First-principles data

We ran rev-vdW-DF2 on the reaction MoCpN(CO)2* → MoN(CO)2* + (Cp)* on Mo(110) (remark: this method missed its lab check; only an estimate, as no saddle converged) and found that its Ea from the adsorbed reactant is 2.27 eV.